First-principles data

Calculations on the band of the antisymmetric stretch of H bonded to two Si (one mode per cell) at the reacting site after the step SiH2Cl* → SiH* + HCl(g) (at two bonded surface atoms (Ge-SiH2Cl and Ge-H)) on (110)-oriented silicon with hydrogen surface termination outside the reaction site (slab model with a cell area of 1.3 nm²) with DFT (PBEsol) (remark: not checked against measurements; the product may have lower forms; rough, from few k-points) yield an IR intensity per cell summed over both in-plane directions of 2200 km/mol.

Calculations on the band of the C-H stretch of CH bonded to two C and Hf (5 modes per cell) at the reacting site after the step N-H* + HfCp(NMe2)3 → N-Hf(C5H5)(NMe2)2* + HNMe2 on β-Si3N4(0001) with NH2 and NH coverages of 6.0 and 6.0 nm⁻² (slab model with a cell area of 1.5 nm²) with rev-vdW-DF2 (remark: not checked against measurements; the product may have lower forms) yield an I_IR per cell (E ⊥ surface) of 2.8 km/mol.

Calculations on the band of the N-H stretch of NH2 bonded to Hf and Si (the lower in wavenumber of 2 such; one mode per cell) at the reacting site after the step N-H* + HfCl4 → N-HfCl3* + HCl on low-cristobalite SiO2(101) (NH2 coverage: 4.9 nm⁻²) (slab model with a cell area of 1.6 nm²) with r2SCAN+rVV10 (remark: not checked against measurements; one of several forms of this termination; the product may have lower forms) yield an I_IR per cell (E ⊥ surface) of 0.0 km/mol.

Calculations on the band of the umbrella of CH3 bonded to C (2 modes per cell) at the reacting site after the step O-H* + Hf(MeCp)2Me(OMe) → O-Hf(MeCp)2(OMe)* + CH4 on (0001)-oriented α-Al2O3 with a hydroxylated surface (15.3 bridging OH sites/nm²) (slab model with a cell area of 1.4 nm²) with DFT (PBEsol) (remark: not checked against measurements; the product may have lower forms) yield an I_IR per cell (E ⊥ surface) of 0.0 km/mol.

With rev-vdW-DF2, we obtain for the band of the torsion of OH bonded to Hf (mixed with the bend of OH bonded to two Hf; one mode per cell) at the reacting site after the step (O)2HfCl2* + H2O → (O)2HfCl(OH)* + HCl (earlier: HfCl4 binds at O-H and loses Cl as HCl, then the grafted group loses Cl as HCl to another O-H) on hydroxylated monoclinic HfO2(-111), with 2.3 terminal OH and 2.3 bridging OH per nm² (1.3 nm² cell) (remark: not checked against measurements; the product may have lower forms) an I_IR per cell (E ⊥ surface) of 21 km/mol.

Calculations on the band of the antisymmetric Hf-Cl stretch of Cl bonded to Hf (2 modes per cell) at the reacting site after the step Ge-H* + HfCl4 → Ge-HfCl3* + HCl on Ge(100)-(2×1)-H phase with all dimers doubly occupied as H–Ge–Ge–H (slab model with a cell area of 1.3 nm²) with DFT (PBEsol) (remark: not checked against measurements; the product may have lower forms) yield an I_IR per cell (E ⊥ surface) of 1.1 km/mol.

Calculations on the band of the As-H stretch of AsH bonded to three Al (one mode per cell) at the reacting site after the step AsH2C(CH3)3(g) → AsHC(CH3)3* + H* (at two bonded surface atoms (bare Al and bare As)) on clean AlAs(110) (slab model with a cell area of 1.4 nm²) with DFT (PBEsol) (remark: not checked against measurements; the product may have lower forms) yield an I_IR per cell (E ⊥ surface) of 2.8 km/mol.

With DFT (PBEsol), we obtain for the band of the N-H stretch of weakly hydrogen-bonded NH2 bonded to Al and N (one mode per cell) at the reacting site after the step N2H4(g) → N2H3* + H* (at two bonded surface atoms (bare Al and bare N)) on clean AlN(10-10) (1.2 nm² cell) (remark: not checked against measurements; the product may have lower forms; rough, from few k-points) an IR intensity per cell summed over both in-plane directions of 390 km/mol.